Computed values

[PBEsol] CuIn2PSe2 (I-4m2), at p = 8 GPa (remark: doubtful: the gap is so narrow that the bands may be crossed or inverted): calculated E_g (direct) = 0.078 eV
[r2SCAN] Hf2ZrAlC4 (Pmmm): V/N = 12.1 Å³ per atom
[MS-PBEl] HfGe5N8 (I-4) (remark: doubtful): orientationally averaged effective hole mass (harmonic average) = 1.016 m_0
[HISS] PtZn2 (P-3m1): calculated VBM–CBM gap = 0.00 eV
[HSE06] WCo4Al3 (I4/mmm), same cell size and shape as WRu4Al3: density of states within about 0.2 eV of the Fermi energy = 0.349 states/eV per atom, degree of spin polarisation around E_F = -9.68 %, max. atomic spin moment m_s = 1.467 μB
[SCAN+rVV10] BaMgNa2V2O8 (P-3): formation enthalpy = -2.89 eV per atom
[rev-vdW-DF2] Na2AgAsSe4 (I-4): orientationally averaged effective hole mass (harmonic average) = 1.336 m_0
[LDA] YAu2 (I4/mmm): calculated VBM–CBM gap = 0.00 eV
[MACE-MPA-0 (machine-learned potential)] D022 TaAl3, +1% (001) biaxial strain: strain energy = 3.479 meV atom⁻¹, ⟨σ_∥⟩ (tension positive) = 3.564 GPa
[PBEsol] In2GaP3 (I-4m2), -2.25% (001) biaxial strain (remark: without LO-TO splitting): maximum zone-center phonon frequency (no LO-TO splitting) = 354 cm^-1
[r²SCAN+rVV10+SOC] ordered Ba0.5Ca0.5F2 (I41/amd): effective mass of electrons = 0.53 m_0
[r²SCAN+D3(BJ)] GaBP2 (R3m): formation enthalpy = -0.24 eV per atom
[LDA] KSnFI2 (P21/m), +3% (001) biaxial strain: V/N = 30.1 Å³ per atom
[LDA] Sb4Se4BrCl3 (P3m1): calculated E_g (direct) = 0.845 eV
[PET-OMat-S (machine-learned potential)] In2GaPSb2 (P3m1): G_VRH = 23.04 GPa, Young's modulus (Voigt–Reuss–Hill average) = 58.83 GPa, elastic stiffness coefficient c11 = 78.61 GPa, elastic stiffness coefficient c12 = 28.19 GPa, elastic stiffness coefficient c13 = 23.27 GPa, elastic stiffness coefficient c33 = 88.71 GPa
[SevenNet-0 (machine-learned potential)] Hf2TiN (P63/mmc): bulk modulus B = 137 GPa
[WC] MgCN2 (R-3m), -2% (0001) biaxial strain: V/N = 10.5 Å³ per atom
[PBEsol] Ga5N2P3 (Imm2): bulk modulus B = 106 GPa
[PBEsol] fluorite-type BaBr2 (remark: without LO-TO splitting): maximum zone-center phonon frequency (no LO-TO splitting) = 104 cm^-1
[PBEsol] Hf2N2Se (P-3m1) (remark: without LO-TO splitting): maximum zone-center phonon frequency (no LO-TO splitting) = 607 cm^-1
[HSE06] NiRu (P4/mmm): V/N = 11.9 Å³ per atom
[GW (G₀W₀@HSE06)] C2SbO3 (C2/m): calculated VBM–CBM gap = 4.61 eV
[r²SCAN+D3(BJ)-ATM] Ga2SeSTe (Cc) (remark: doubtful: it includes the strain energy of another functional's geometry): formation enthalpy = -0.67 eV per atom
[SevenNet-l3i5 (machine-learned potential)] W2Co3Cu (R-3m): min. optical phonon freq. at Γ (imag. as negative) = -43.55 cm^-1
[optB88-vdW] Lu2GaTe (R-3m): formation enthalpy = -0.85 eV per atom
[PET-OMAD-S (machine-learned potential)] MgZnC2N4 (R-3m), superlattice with 1/1 periodicity: elastic stiffness coefficient c44 = 3.06 GPa, VRH Poisson's ratio = 0.400
[rVV10] PbBrCl (P21/m): V/N = 31.5 Å³ per atom
[SevenNet-0 (machine-learned potential)] Zr4ZnInN2 (P-6m2): V/N = 17.1 Å³ per atom
[rVV10] Ge2S3 (C2/m) (remark: doubtful: it relaxed to a cell whose proportions differ from the given one's by over 8%): density of states within about 0.2 eV of the Fermi energy = 0.429 states/eV per atom, G_VRH = 13.54 GPa, Young's modulus (Voigt–Reuss–Hill average) = 36.71 GPa, elastic stiffness coefficient c11 = 93.80 GPa, elastic stiffness coefficient c12 = 38.69 GPa, elastic stiffness coefficient c13 = 25.77 GPa [measured: Ge2S3 (amorphous): shear modulus 10.46 GPa (glass, listed for glass transition range)]
[EAM (force field)] TaWAu8 (Cmmm): min. optical phonon freq. at Γ (imag. as negative) = 38.94 cm^-1
[LDA] Si-III, at p = 4 GPa (remark: without LO-TO splitting): maximum zone-center phonon frequency (no LO-TO splitting) = 498 cm^-1 [measured: Si (diamond, Fd-3m) at ambient pressure: highest zone-centre phonon 519.5 cm⁻¹ (Raman)]
[HSE06] CsRbPb2F6 (Pm) (remark: doubtful): effective mass of electrons = 0.99 m_0